Relaxed structures from a DFT study of Hf on Al's site next to a vacancy of N in AlN (P63mc)

They can include metastable forms and reference structures, such as a clean host or a free molecule. Learned potentials proposed many of the starting structures, and made any amorphous part.

A periodic cell (Al149HfN149, charge +1, net moment 1 μB), relaxed in DD-r2SCAN (23.6% exact exchange):
299
Lattice="15.468 0 0 -7.734 13.3956 0 0 0 14.8518" pbc="T T T"
Al -0.001 1.773 -0.001
Al 3.101 1.784 -0.001
Al 6.191 1.792 0
Al 9.275 1.792 0
Al 12.366 1.784 -0.001
Al -1.544 4.457 -0.001
Al 1.543 4.457 -0.001
Al 4.633 4.453 0.001
Al 7.733 4.462 0.001
Al 10.833 4.453 0.001
Al -3.083 7.134 0
Al -0.001 7.138 -0.001
Al 3.081 7.134 0
Al 6.165 7.104 0.006
Al 9.302 7.104 0.006
Al -1.531 9.823 0.001
Al 1.529 9.823 0.001
Al -3.054 12.514 0.004
Al -0.001 12.508 0.002
Al 3.052 12.514 0.004
N -0.001 1.777 1.887
N 3.093 1.781 1.888
N 6.187 1.788 1.891
N 9.279 1.788 1.891
N 12.373 1.781 1.888
N -1.547 4.46 1.89
N 1.545 4.46 1.89
N 4.639 4.462 1.892
N 7.733 4.469 1.891
N 10.828 4.463 1.892
N -3.093 7.142 1.891
N -0.001 7.141 1.89
N 3.092 7.142 1.891
N 6.185 7.146 1.894
N 9.281 7.146 1.894
N -4.636 9.821 1.887
N -1.545 9.824 1.892
N 1.543 9.824 1.892
N 4.635 9.822 1.887
N 7.733 9.835 1.937
N -6.191 12.491 1.871
N -3.09 12.503 1.894
N -0.001 12.505 1.892
N 3.088 12.503 1.894
N 6.189 12.491 1.872
Al 1.548 0.895 2.471
Al 4.644 0.895 2.478
Al 7.733 0.895 2.477
Al 10.823 0.895 2.478
Al 13.918 0.895 2.472
Al -0.001 3.569 2.474
Al 3.092 3.569 2.476
Al 6.187 3.572 2.477
Al 9.28 3.572 2.477
Al 12.375 3.57 2.476
Al -1.545 6.246 2.475
Al 1.544 6.246 2.475
Al 4.634 6.245 2.481
Al 7.733 6.249 2.484
Al 10.833 6.245 2.481
Al -3.084 8.926 2.48
Al -0.001 8.926 2.478
Al 3.083 8.926 2.48
Al 6.159 8.917 2.502
Al 9.308 8.917 2.502
Al -4.631 11.606 2.478
Al -1.543 11.609 2.48
Al 1.541 11.609 2.48
Al 4.629 11.607 2.479
Al 7.733 11.646 2.519
N 1.546 0.886 4.362
N 4.64 0.893 4.367
N 7.733 0.894 4.366
N 10.827 0.893 4.367
N 13.92 0.886 4.362
N -0.001 3.567 4.364
N 3.093 3.57 4.365
N 6.187 3.574 4.367
N 9.28 3.574 4.367
N 12.374 3.57 4.365
N -1.548 6.249 4.365
N 1.546 6.249 4.365
N 4.641 6.252 4.37
N 7.733 6.256 4.373
N 10.826 6.252 4.37
N -3.096 8.931 4.369
N -0.001 8.928 4.367
N 3.094 8.931 4.369
N 6.185 8.932 4.379
N 9.282 8.932 4.379
N -4.644 11.609 4.368
N -1.547 11.609 4.368
N 1.546 11.609 4.368
N 4.642 11.609 4.368
N 7.733 11.615 4.386
Al -0.001 1.784 4.949
Al -1.547 4.463 4.95
Al 1.546 4.463 4.95
Al 3.094 1.786 4.95
Al 6.188 1.788 4.951
Al 9.279 1.788 4.951
Al 12.373 1.786 4.95
Al 4.639 4.463 4.952
Al 7.733 4.465 4.953
Al 10.827 4.464 4.952
Al -3.092 7.142 4.953
Al -0.001 7.142 4.95
Al 3.091 7.142 4.953
Al 6.185 7.142 4.964
Al 9.282 7.142 4.964
Al -4.637 9.824 4.964
Al -1.545 9.823 4.952
Al 1.544 9.823 4.952
Al 4.635 9.824 4.964
Al 7.733 9.823 4.966
Al -6.182 12.506 4.968
Al -3.092 12.504 4.951
Al -0.001 12.504 4.952
Al 3.09 12.504 4.952
Al 6.181 12.506 4.968
N -0.001 1.785 6.84
N 3.092 1.786 6.84
N 6.187 1.788 6.84
N 9.28 1.788 6.84
N 12.375 1.786 6.84
N -1.547 4.464 6.84
N 1.546 4.464 6.84
N 4.64 4.466 6.841
N 7.733 4.468 6.842
N 10.827 4.466 6.841
N -3.093 7.144 6.842
N -0.001 7.143 6.84
N 3.092 7.144 6.842
N -1.547 9.824 6.841
N 1.546 9.824 6.841
N -3.094 12.503 6.841
N -0.001 12.504 6.84
N 3.093 12.503 6.841
N 6.186 7.149 6.854
N 9.28 7.149 6.854
N -4.643 9.824 6.854
N 4.642 9.824 6.854
N 7.733 9.826 6.857
N -6.189 12.502 6.856
N 6.188 12.502 6.856
Al 1.547 0.899 7.428
Al 4.641 0.895 7.423
Al 7.733 0.895 7.424
Al 10.825 0.895 7.423
Al 13.92 0.899 7.428
Al -0.001 3.573 7.423
Al 3.093 3.573 7.424
Al 6.187 3.573 7.425
Al 9.28 3.573 7.425
Al 12.374 3.573 7.424
Al 7.733 6.25 7.429
Al -1.546 6.25 7.425
Al 1.545 6.25 7.425
Al 4.636 6.25 7.427
Al 10.83 6.25 7.427
Al -3.09 8.928 7.426
Al -0.001 8.929 7.424
Al 3.089 8.928 7.426
Al 6.188 8.933 7.443
Al 9.279 8.933 7.443
Al -4.636 11.612 7.43
Al -1.545 11.61 7.423
Al 1.544 11.61 7.423
Al 4.635 11.612 7.431
Al 7.733 11.61 7.442
N 1.547 0.898 9.319
N 4.641 0.896 9.314
N 7.733 0.895 9.314
N 10.825 0.896 9.314
N 13.92 0.898 9.319
N -0.001 3.573 9.315
N 3.093 3.574 9.315
N 6.187 3.575 9.316
N 9.28 3.575 9.316
N 12.374 3.574 9.315
N -1.547 6.251 9.316
N 1.546 6.251 9.316
N 4.638 6.253 9.317
N 7.733 6.252 9.319
N 10.829 6.253 9.317
N -3.091 8.929 9.316
N -0.001 8.929 9.314
N 3.09 8.929 9.316
N 6.193 8.939 9.348
N 9.274 8.939 9.348
N -4.637 11.614 9.321
N -1.546 11.61 9.313
N 1.544 11.61 9.313
N 4.636 11.614 9.321
N 7.733 11.611 9.348
Al -0.001 1.792 9.898
Al 3.098 1.791 9.897
Al 6.189 1.789 9.898
Al 9.278 1.789 9.898
Al 12.369 1.791 9.897
Al -1.547 4.466 9.898
Al 1.546 4.466 9.898
Al 4.639 4.465 9.898
Al 7.733 4.464 9.901
Al 10.827 4.465 9.898
Al -3.091 7.143 9.899
Al -0.001 7.144 9.899
Al 3.09 7.143 9.899
Al 6.185 7.136 9.897
Al 9.282 7.136 9.897
Al -4.628 9.828 9.895
Al -1.543 9.825 9.897
Al 1.542 9.825 9.897
Al 4.626 9.828 9.896
Al 7.733 9.831 9.931
Al -6.176 12.513 9.893
Al -3.085 12.508 9.896
Al -0.001 12.506 9.897
Al 3.084 12.508 9.897
Al 6.175 12.513 9.893
N -0.001 1.785 11.792
N 3.099 1.789 11.789
N 6.189 1.79 11.79
N 9.278 1.79 11.79
N 12.368 1.789 11.79
N -1.547 4.463 11.791
N 1.546 4.463 11.791
N 4.64 4.464 11.79
N 7.733 4.468 11.793
N 10.827 4.464 11.79
N -3.092 7.143 11.792
N -0.001 7.143 11.79
N 3.091 7.143 11.792
N 6.184 7.137 11.787
N 9.282 7.137 11.787
N -4.622 9.83 11.784
N -1.542 9.826 11.788
N 1.54 9.826 11.788
N 4.621 9.83 11.784
N -6.173 12.517 11.796
N -3.084 12.509 11.785
N -0.001 12.508 11.787
N 3.083 12.509 11.785
N 6.173 12.516 11.796
N 7.733 9.843 11.904
Al 6.135 8.911 12.347
Al 9.331 8.911 12.347
Al 7.734 11.677 12.334
Al 1.555 0.912 12.368
Al 4.647 0.897 12.373
Al 7.733 0.896 12.373
Al 10.82 0.897 12.373
Al 13.912 0.911 12.369
Al -0.001 3.574 12.375
Al 3.094 3.574 12.373
Al 6.187 3.573 12.374
Al 9.28 3.573 12.374
Al 12.373 3.574 12.373
Al -1.544 6.248 12.375
Al 1.543 6.248 12.375
Al 4.632 6.243 12.374
Al 7.733 6.249 12.374
Al 10.835 6.243 12.374
Al -3.076 8.927 12.373
Al -0.001 8.928 12.374
Al 3.075 8.927 12.373
Al -4.616 11.611 12.369
Al -1.54 11.611 12.373
Al 1.539 11.611 12.373
Al 4.615 11.611 12.369
N 6.086 8.878 14.234
N 9.381 8.878 14.234
N 1.549 0.879 14.26
N 4.647 0.897 14.266
N 7.733 0.896 14.266
N 10.82 0.897 14.266
N 13.918 0.879 14.26
N -0.001 3.557 14.266
N 3.089 3.563 14.265
N 6.187 3.575 14.267
N 9.28 3.575 14.267
N 12.378 3.563 14.265
N -1.543 6.24 14.266
N 1.541 6.24 14.266
N 4.625 6.233 14.266
N 10.841 6.233 14.266
N 7.733 6.256 14.269
N -3.063 8.919 14.264
N -0.001 8.922 14.265
N 3.061 8.919 14.264
N -4.57 11.607 14.257
N -1.531 11.607 14.265
N 1.53 11.607 14.265
N 4.569 11.607 14.257
Al -4.577 9.824 14.85
Al 4.576 9.825 14.85
Hf 7.733 9.976 14.759
Al -6.114 12.495 14.821
Al 6.112 12.495 14.822

A periodic cell (Al149HfN149, net moment 2 μB), relaxed in DD-r2SCAN (23.6% exact exchange):
299
Lattice="15.468 0 0 -7.734 13.3956 0 0 0 14.8518" pbc="T T T"
Al 3.087 1.786 0.001
Al 6.166 1.801 0.007
Al 12.383 1.816 -0.001
Al -1.541 4.478 0.001
Al 1.542 4.461 0.001
Al 4.634 4.463 0.002
Al 7.723 4.477 0.002
Al 3.095 7.12 0.007
Al 6.192 7.13 0.002
Al 9.284 7.147 -0.001
Al -3.088 7.152 0
Al 0.009 7.153 0.002
Al -4.631 9.826 0
Al -1.531 9.834 0.005
Al 1.577 9.84 0.011
Al -6.174 12.502 0.001
Al -3.082 12.507 0.002
Al 0.029 12.522 0.011
Al 6.217 12.496 -0.001
N -0.006 1.783 1.89
N 3.087 1.785 1.892
N 6.176 1.794 1.898
N 9.273 1.792 1.891
N 12.37 1.789 1.888
N -1.549 4.466 1.892
N 1.542 4.462 1.892
N 4.635 4.463 1.894
N 7.729 4.468 1.894
N 10.825 4.467 1.89
N -3.094 7.146 1.891
N -0.003 7.139 1.893
N 3.094 7.132 1.898
N 6.186 7.14 1.894
N 9.28 7.145 1.891
N -4.64 9.824 1.891
N -1.547 9.824 1.896
N 1.543 9.789 1.922
N 4.641 9.815 1.891
N 7.734 9.822 1.89
N -6.189 12.502 1.892
N -3.101 12.504 1.893
N -0.033 12.518 1.922
N 3.091 12.502 1.945
N 6.186 12.498 1.888
Al 1.542 0.892 2.475
Al 4.635 0.893 2.479
Al 7.722 0.902 2.486
Al 10.822 0.905 2.486
Al 13.915 0.89 2.474
Al -0.004 3.57 2.475
Al 3.089 3.571 2.477
Al 6.182 3.576 2.48
Al 9.277 3.578 2.478
Al 12.372 3.576 2.476
Al 1.543 6.247 2.479
Al 4.64 6.246 2.48
Al -1.549 6.25 2.476
Al 7.734 6.252 2.478
Al 10.827 6.254 2.475
Al -3.094 8.931 2.476
Al -0.008 8.919 2.487
Al 3.095 8.917 2.486
Al 6.19 8.925 2.478
Al 9.282 8.93 2.475
Al -4.643 11.61 2.476
Al -1.561 11.61 2.487
Al 1.521 11.596 2.455
Al 4.647 11.6 2.486
Al 7.735 11.607 2.476
N 1.543 0.892 4.366
N 4.636 0.893 4.369
N 7.73 0.899 4.376
N 10.823 0.898 4.373
N 13.916 0.891 4.366
N -0.003 3.57 4.366
N 3.09 3.571 4.368
N 6.184 3.574 4.37
N 9.278 3.575 4.368
N 12.372 3.572 4.367
N -1.55 6.25 4.367
N 1.544 6.249 4.369
N 4.64 6.249 4.37
N 7.734 6.252 4.368
N 10.826 6.252 4.366
N -3.097 8.929 4.367
N -0.008 8.925 4.376
N 3.096 8.926 4.376
N 6.187 8.929 4.368
N 9.28 8.93 4.366
N -4.644 11.609 4.367
N -1.557 11.607 4.376
N 1.536 11.604 4.364
N 4.642 11.605 4.373
N 7.732 11.609 4.367
Al -0.003 1.785 4.95
Al 1.543 9.822 4.947
Al -0.004 12.501 4.947
Al 3.085 12.498 4.939
Al 3.089 1.786 4.952
Al 6.182 1.788 4.953
Al 9.277 1.79 4.956
Al 12.371 1.787 4.954
Al -1.549 4.465 4.951
Al 1.544 4.463 4.952
Al 4.637 4.464 4.953
Al 7.731 4.467 4.952
Al 10.826 4.467 4.95
Al -3.095 7.144 4.951
Al -0.003 7.141 4.955
Al 3.092 7.14 4.953
Al 6.186 7.143 4.952
Al 9.28 7.145 4.951
Al -4.642 9.823 4.951
Al -1.552 9.821 4.955
Al 4.641 9.82 4.956
Al 7.734 9.823 4.95
Al -6.19 12.502 4.951
Al -3.099 12.503 4.955
Al 6.185 12.501 4.954
N -0.002 1.786 6.84
N 3.09 1.786 6.842
N 6.182 1.788 6.842
N 9.28 1.788 6.846
N 12.373 1.787 6.845
N -1.548 4.466 6.841
N 1.544 4.464 6.842
N 4.637 4.464 6.843
N 7.731 4.466 6.842
N 10.826 4.467 6.84
N -3.095 7.145 6.842
N -0.001 7.142 6.844
N 3.092 7.141 6.842
N 6.186 7.143 6.842
N 9.28 7.145 6.842
N -4.641 9.824 6.842
N -1.55 9.822 6.844
N 1.545 9.824 6.842
N 4.641 9.823 6.846
N 7.734 9.823 6.84
N -6.188 12.503 6.841
N -3.097 12.504 6.844
N -0.002 12.502 6.842
N 3.093 12.503 6.838
N 6.186 12.502 6.845
Al 1.545 0.893 7.426
Al 4.637 0.894 7.427
Al 7.729 0.894 7.42
Al 10.826 0.892 7.425
Al 13.921 0.894 7.423
Al -0.002 3.572 7.426
Al 3.091 3.572 7.427
Al 6.185 3.573 7.426
Al 9.279 3.576 7.424
Al 12.373 3.575 7.424
Al 1.545 6.25 7.427
Al -1.548 6.252 7.427
Al 4.639 6.25 7.426
Al 7.733 6.252 7.425
Al 10.827 6.253 7.426
Al -3.095 8.93 7.427
Al -0.002 8.93 7.422
Al 3.091 8.928 7.42
Al 6.189 8.929 7.424
Al 9.281 8.931 7.426
Al -4.642 11.61 7.427
Al -1.55 11.609 7.422
Al 1.547 11.611 7.423
Al 4.637 11.61 7.425
Al 7.735 11.608 7.424
N 1.546 0.893 9.317
N 4.638 0.893 9.317
N 7.729 0.895 9.309
N 10.827 0.894 9.323
N 13.923 0.895 9.312
N -0.001 3.573 9.316
N 3.091 3.572 9.317
N 6.185 3.573 9.316
N 9.28 3.578 9.313
N 12.374 3.578 9.313
N -1.547 6.254 9.317
N 1.545 6.251 9.317
N 4.64 6.251 9.316
N 7.735 6.253 9.315
N 10.828 6.254 9.317
N -3.094 8.931 9.318
N -0.002 8.931 9.312
N 3.092 8.927 9.309
N 6.191 8.928 9.313
N 9.282 8.931 9.317
N -4.639 11.61 9.317
N -1.548 11.609 9.312
N 1.553 11.614 9.321
N 4.64 11.609 9.323
N 7.738 11.608 9.313
Al 0.001 1.788 9.9
Al 3.092 1.786 9.902
Al 6.184 1.787 9.901
Al 9.271 1.793 9.888
Al 12.379 1.793 9.891
Al -1.546 4.469 9.9
Al 1.546 4.466 9.902
Al 4.638 4.465 9.901
Al 7.731 4.468 9.899
Al 10.827 4.468 9.9
Al -3.093 7.146 9.902
Al 0 7.147 9.901
Al 3.092 7.143 9.901
Al 6.187 7.142 9.899
Al 9.281 7.145 9.901
Al -4.639 9.824 9.902
Al -1.546 9.825 9.899
Al 1.546 9.821 9.889
Al 4.641 9.813 9.888
Al 7.735 9.822 9.9
Al -6.184 12.503 9.9
Al -3.092 12.503 9.901
Al -0.004 12.505 9.889
Al 3.097 12.506 9.908
Al 6.195 12.505 9.891
N 0.001 1.787 11.792
N 3.092 1.786 11.792
N 6.184 1.788 11.79
N 9.265 1.801 11.774
N 12.385 1.802 11.779
N -1.543 4.472 11.79
N 1.546 4.465 11.792
N 4.637 4.464 11.791
N 7.728 4.47 11.788
N 10.827 4.469 11.791
N -3.092 7.148 11.793
N 0.002 7.148 11.793
N 3.093 7.142 11.79
N 6.187 7.139 11.788
N 9.281 7.146 11.792
N -4.637 9.825 11.793
N -1.544 9.826 11.792
N 1.544 9.817 11.776
N 4.644 9.803 11.774
N 7.736 9.822 11.791
N -6.18 12.503 11.79
N -3.09 12.504 11.793
N -0.008 12.505 11.776
N 3.121 12.519 11.828
N 6.205 12.506 11.779
Al 10.822 0.946 12.336
Al 4.682 11.58 12.336
Al 1.547 0.893 12.376
Al 4.64 0.895 12.377
Al 7.731 0.894 12.38
Al 13.921 0.894 12.37
Al -0.001 3.574 12.376
Al 3.092 3.572 12.376
Al 6.184 3.573 12.376
Al 9.274 3.584 12.374
Al 12.378 3.585 12.375
Al 4.639 6.25 12.376
Al -1.544 6.257 12.377
Al 1.547 6.251 12.377
Al 7.734 6.252 12.376
Al 10.829 6.256 12.377
Al -3.089 8.934 12.378
Al 0.003 8.933 12.376
Al 3.092 8.929 12.38
Al 6.194 8.92 12.374
Al 9.285 8.931 12.377
Al -4.634 11.611 12.377
Al -1.544 11.612 12.376
Al 1.532 11.602 12.368
Al 7.746 11.608 12.375
N 10.809 1.023 14.221
N 4.743 11.529 14.221
N 1.543 0.892 14.267
N 4.632 0.896 14.269
N 7.705 0.933 14.269
N 13.913 0.889 14.264
N -0.004 3.57 14.267
N 3.089 3.57 14.268
N 6.179 3.582 14.268
N 9.268 3.606 14.264
N 12.382 3.595 14.265
N 1.545 6.244 14.269
N 4.644 6.241 14.268
N -1.539 6.263 14.268
N 7.738 6.255 14.266
N 10.833 6.261 14.267
N -3.081 8.939 14.27
N 0.018 8.945 14.269
N 3.113 8.887 14.269
N 6.21 8.904 14.264
N 9.291 8.932 14.267
N -4.627 11.612 14.268
N -1.525 11.619 14.269
N 7.757 11.606 14.265
Hf 2.921 12.404 14.69
Al -0.004 1.785 14.85
Al 10.827 4.477 14.85
Al 7.743 9.818 14.85
Al 9.244 1.833 14.85
Al 4.662 9.77 14.85

A periodic cell (Al149HfN149, charge -1, net moment 1 μB), relaxed in DD-r2SCAN (23.6% exact exchange):
299
Lattice="15.468 0 0 -7.734 13.3956 0 0 0 14.8518" pbc="T T T"
Al -0.01 1.785 0.001
Al 3.087 1.786 0.001
Al -1.553 4.463 0.002
Al 1.543 4.465 0.003
Al 4.637 4.467 0
Al -3.094 7.146 0
Al -0.001 7.145 0.004
Al 3.092 7.148 0.004
Al 6.184 7.15 0.001
Al 9.28 7.147 0
Al -4.643 9.825 0.002
Al -1.548 9.823 0
Al 1.546 9.831 0.003
Al 4.636 9.834 0.002
Al 7.73 9.827 0.004
Al -6.192 12.504 0.004
Al -3.096 12.502 0
N 12.384 1.791 1.84
N 3.094 12.502 1.849
N -0.01 1.786 1.892
N 3.081 1.787 1.89
N 6.159 1.79 1.872
N 9.218 1.821 1.871
N -1.552 4.465 1.891
N 1.543 4.466 1.893
N 4.635 4.468 1.891
N 7.718 4.487 1.873
N 10.841 4.48 1.865
N -3.091 7.149 1.888
N 0 7.145 1.893
N 3.091 7.148 1.894
N 9.279 7.149 1.891
N 6.18 7.156 1.891
N -4.643 9.825 1.892
N -1.55 9.819 1.889
N 1.545 9.831 1.892
N 4.635 9.834 1.894
N 7.73 9.829 1.894
N -6.194 12.504 1.894
N -3.099 12.501 1.891
N -0.006 12.483 1.865
N 6.18 12.507 1.888
Al 7.694 0.868 2.428
Al 9.284 3.618 2.43
Al 1.532 0.895 2.478
Al 4.625 0.893 2.474
Al 10.818 0.911 2.483
Al 13.898 0.9 2.478
Al -0.009 3.572 2.478
Al 3.089 3.572 2.476
Al 6.187 3.572 2.466
Al 12.364 3.553 2.489
Al -1.548 6.248 2.478
Al 1.545 6.253 2.478
Al 4.638 6.255 2.476
Al 7.727 6.264 2.475
Al 10.832 6.257 2.474
Al -3.095 8.931 2.477
Al 0.002 8.935 2.478
Al 3.09 8.939 2.479
Al 6.177 8.942 2.479
Al 9.276 8.935 2.478
Al -4.647 11.611 2.477
Al -1.549 11.603 2.474
Al 1.56 11.631 2.491
Al 4.621 11.629 2.482
Al 7.72 11.617 2.479
N 7.622 0.804 4.31
N 9.301 3.713 4.312
N 1.527 0.896 4.368
N 4.612 0.89 4.364
N 13.886 0.903 4.37
N 0.005 3.574 4.369
N 3.095 3.572 4.367
N 6.193 3.568 4.36
N 12.399 3.597 4.377
N 1.55 6.249 4.369
N 4.641 6.25 4.367
N -1.541 6.258 4.369
N 7.722 6.276 4.364
N 10.84 6.284 4.364
N -3.099 8.933 4.367
N -0.002 8.922 4.369
N 3.094 8.925 4.371
N 6.175 8.945 4.369
N 9.273 8.94 4.368
N -4.653 11.611 4.368
N -1.569 11.582 4.365
N 1.539 11.578 4.378
N 4.613 11.634 4.374
N 7.717 11.619 4.371
Hf 9.474 1.671 4.753
Al 6.165 1.775 4.945
Al 4.644 4.462 4.948
Al 7.732 4.489 4.945
Al 10.864 4.5 4.949
Al 9.281 7.152 4.947
Al -3.101 12.498 4.947
Al -0.029 1.787 4.954
Al 3.076 1.785 4.951
Al 12.28 1.754 4.995
Al -1.537 4.469 4.96
Al 1.548 4.463 4.953
Al 0.004 7.142 4.953
Al 3.096 7.143 4.953
Al -3.085 7.154 4.953
Al 6.179 7.16 4.951
Al -4.645 9.826 4.95
Al -1.55 9.811 4.954
Al 1.548 9.814 4.961
Al 4.625 9.847 4.956
Al 7.724 9.833 4.951
Al -6.201 12.506 4.951
Al -0.012 12.453 4.951
Al 6.159 12.518 4.959
Al 3.074 12.595 5.014
N 0.014 1.786 6.845
N 3.095 1.785 6.842
N 6.182 1.78 6.835
N 1.553 4.464 6.844
N 4.645 4.462 6.84
N 7.736 4.472 6.836
N 10.836 4.474 6.845
N -3.089 7.148 6.846
N 0.004 7.141 6.845
N 3.097 7.139 6.845
N 6.188 7.142 6.843
N 9.282 7.147 6.841
N -4.641 9.823 6.843
N -1.548 9.817 6.846
N 4.648 9.808 6.847
N 7.734 9.823 6.844
N -6.187 12.502 6.843
N -3.096 12.499 6.841
N -0.003 12.489 6.847
N 9.264 1.795 6.916
N 12.444 1.819 6.915
N -1.532 4.48 6.851
N 1.54 9.8 6.852
N 3.1 12.415 6.93
N 6.188 12.501 6.854
Al 10.85 0.875 7.311
Al 1.55 0.893 7.427
Al 4.64 0.89 7.423
Al 7.733 0.887 7.431
Al 13.941 0.894 7.448
Al 0.003 3.57 7.428
Al 3.097 3.57 7.425
Al 6.196 3.567 7.419
Al 9.285 3.575 7.43
Al 12.391 3.583 7.442
Al 1.549 6.249 7.428
Al 4.644 6.248 7.425
Al -1.542 6.255 7.431
Al 7.736 6.252 7.423
Al 10.83 6.254 7.427
Al -3.095 8.931 7.429
Al -0.002 8.922 7.431
Al 3.096 8.927 7.429
Al 6.19 8.925 7.428
Al 9.28 8.931 7.425
Al -4.642 11.609 7.425
Al -1.549 11.605 7.428
Al 1.543 11.585 7.448
Al 7.733 11.61 7.427
Al 4.652 11.586 7.453
N 1.553 0.892 9.319
N 4.639 0.891 9.316
N 7.724 0.884 9.323
N 10.84 0.885 9.289
N 13.942 0.884 9.337
N 0.005 3.572 9.32
N 3.096 3.571 9.317
N 6.189 3.57 9.313
N 9.283 3.584 9.322
N 12.379 3.588 9.333
N 1.548 6.25 9.32
N 4.642 6.249 9.317
N -1.544 6.255 9.322
N 7.735 6.252 9.316
N 10.828 6.258 9.318
N -3.095 8.931 9.32
N -0.003 8.925 9.323
N 3.096 8.925 9.322
N 6.191 8.925 9.32
N 9.281 8.931 9.317
N -4.641 11.608 9.317
N -1.553 11.605 9.319
N 1.533 11.596 9.337
N 4.66 11.594 9.341
N 7.742 11.605 9.319
Al 0.007 1.786 9.907
Al 3.095 1.785 9.901
Al 6.188 1.784 9.899
Al 9.297 1.776 9.858
Al 12.372 1.78 9.87
Al -1.542 4.468 9.904
Al 1.549 4.464 9.903
Al 4.643 4.463 9.898
Al 7.736 4.464 9.899
Al 10.829 4.47 9.901
Al -3.092 7.145 9.902
Al 0.001 7.143 9.906
Al 3.095 7.142 9.903
Al 6.189 7.142 9.902
Al 9.281 7.145 9.9
Al -4.641 9.824 9.902
Al -1.547 9.821 9.903
Al 1.546 9.816 9.907
Al 4.644 9.816 9.909
Al 7.735 9.822 9.903
Al -6.186 12.502 9.902
Al -3.095 12.501 9.9
Al -0.004 12.498 9.903
Al 3.098 12.506 9.869
Al 6.196 12.497 9.909
N 0.006 1.79 11.795
N 3.092 1.787 11.792
N 6.182 1.788 11.79
N 9.278 1.787 11.768
N 12.376 1.787 11.775
N -1.54 4.469 11.792
N 1.549 4.466 11.794
N 4.639 4.466 11.79
N 7.73 4.469 11.789
N 10.827 4.472 11.79
N -3.092 7.146 11.793
N 0.001 7.143 11.797
N 3.094 7.142 11.795
N 6.186 7.145 11.793
N 9.279 7.147 11.791
N -4.642 9.824 11.794
N -1.548 9.821 11.793
N 1.547 9.815 11.795
N 4.64 9.816 11.797
N 7.734 9.823 11.795
N -6.187 12.503 11.794
N -3.097 12.502 11.791
N -0.007 12.5 11.792
N 3.094 12.5 11.775
N 6.193 12.499 11.795
Al 1.545 0.893 12.379
Al 4.638 0.892 12.374
Al 7.736 0.894 12.36
Al 10.825 0.894 12.35
Al 13.92 0.894 12.362
Al 0.001 3.573 12.38
Al 3.093 3.572 12.377
Al 6.186 3.573 12.371
Al 9.281 3.57 12.36
Al 12.376 3.571 12.358
Al -1.546 6.251 12.379
Al 1.547 6.251 12.38
Al 4.64 6.251 12.377
Al 7.733 6.253 12.374
Al 10.827 6.254 12.374
Al -3.095 8.931 12.377
Al 0 8.93 12.38
Al 3.093 8.929 12.381
Al 6.186 8.931 12.38
Al 9.279 8.931 12.379
Al -4.642 11.61 12.378
Al -1.55 11.608 12.374
Al 1.549 11.609 12.359
Al 4.638 11.61 12.363
Al 7.733 11.61 12.381
N 10.816 0.901 14.244
N 13.922 0.892 14.249
N 12.376 3.577 14.244
N 1.545 11.607 14.247
N 1.542 0.893 14.269
N 4.631 0.891 14.263
N 7.725 0.891 14.253
N -0.001 3.573 14.269
N 3.091 3.573 14.268
N 6.182 3.575 14.26
N 9.278 3.581 14.253
N -1.547 6.252 14.269
N 1.546 6.252 14.27
N 4.638 6.253 14.268
N 7.731 6.259 14.263
N 10.826 6.26 14.261
N -3.097 8.932 14.267
N -0.001 8.931 14.27
N 3.092 8.931 14.271
N 6.184 8.934 14.27
N 9.278 8.934 14.269
N -4.645 11.61 14.269
N -1.555 11.606 14.262
N 4.64 11.611 14.251
N 7.732 11.61 14.27
Al 6.179 1.787 14.838
Al 9.269 1.793 14.837
Al 12.371 1.788 14.825
Al 7.729 4.471 14.839
Al 10.834 4.469 14.833
Al 0 12.495 14.833
Al 3.091 12.508 14.83
Al 6.18 12.507 14.848
